[PBEsol] LiMg2Ti4VN8 (P-4m2): mass per unit volume = 4.64 g cm⁻³, energy relative to the most stable decomposition products = 80 meV atom⁻¹, electronic DOS g(EF) = 0.26 per eV per atom
[r²SCAN] CaSc2Ni (#129): mass per unit volume = 3.36 g cm⁻³, energy relative to the most stable decomposition products = 160 meV atom⁻¹, E_coh = 3.79 eV per atom, electronic DOS g(EF) = 0.76 per eV per atom
[r²SCAN] Nb4VTe4 (Cm): mass per unit volume = 7.22 g cm⁻³, energy relative to the most stable decomposition products = 43 meV atom⁻¹, E_coh = 4.85 eV per atom
[r²SCAN] ScVO4 (scandium orthovanadate) (#18): mass per unit volume = 3.30 g cm⁻³, energy relative to the most stable decomposition products = 161 meV atom⁻¹, E_coh = 6.32 eV per atom [lab value: ScVO4 (I41/amd): density = 3600 kg/m³]
[r2SCAN+U] LiMg8Mn2ScV3O15 (#1): mass per unit volume = 4.26 g cm⁻³, energy relative to the most stable decomposition products = 33 meV atom⁻¹
[r²SCAN] Au2ScRuO6 (#201): mass per unit volume = 9.18 g cm⁻³, energy relative to the most stable decomposition products = 88 meV atom⁻¹, E_coh = 4.73 eV per atom, electronic DOS g(EF) = 0.30 per eV per atom
[r²SCAN] MnFe2Ru (#123): mass per unit volume = 8.74 g cm⁻³, energy relative to the most stable decomposition products = 66 meV atom⁻¹, E_coh = 4.71 eV per atom, electronic DOS g(EF) = 0.64 per eV per atom
[r²SCAN] Mn2NiSb (F-43m): mass per unit volume = 8.15 g cm⁻³, E_coh = 3.48 eV per atom, electronic DOS g(EF) = 0.344 per eV per atom
[r²SCAN] VAs (vanadium monoarsenide) (#63): mass per unit volume = 6.39 g cm⁻³, energy relative to the most stable decomposition products = -88 meV atom⁻¹, E_coh = 4.43 eV per atom, electronic DOS g(EF) = 0.29 per eV per atom [lab value: VAs (Pnma): density = 6.28 g/cm³]
[r2SCAN+rVV10] Sn2SiTe6 (Cm): mass per unit volume = 5.82 g cm⁻³, energy relative to the most stable decomposition products = 43 meV atom⁻¹, E_coh = 3.10 eV per atom, electronic DOS g(EF) = 0.30 per eV per atom
[r2SCAN+rVV10] AgAsSe3 (#4): mass per unit volume = 5.13 g cm⁻³, energy relative to the most stable decomposition products = 47 meV atom⁻¹, E_coh = 2.94 eV per atom
[r2SCAN+U] GeMo2O8 (C2/m), no spin: mass per unit volume = 4.05 g cm⁻³
[r²SCAN] ZnGa2TiO6 (I212121): mass per unit volume = 5.38 g cm⁻³, energy relative to the most stable decomposition products = 49 meV atom⁻¹, E_coh = 5.25 eV per atom
[r2SCAN+U] high-temperature V3O5 (C2/c): mass per unit volume = 4.72 g cm⁻³, energy relative to the most stable decomposition products = 21 meV atom⁻¹, electronic DOS g(EF) = 0.12 per eV per atom [lab value: V3O5 (P2/c): density = 4.73 g/cm³]
[r2SCAN+rVV10] HgBe3O4 (#29): mass per unit volume = 6.89 g cm⁻³, energy relative to the most stable decomposition products = 87 meV atom⁻¹, E_coh = 5.27 eV per atom, electronic DOS g(EF) = 0.05 per eV per atom
[r²SCAN] Y3ScSi3 (#161): mass per unit volume = 4.06 g cm⁻³, energy relative to the most stable decomposition products = 61 meV atom⁻¹, E_coh = 5.13 eV per atom, electronic DOS g(EF) = 0.08 per eV per atom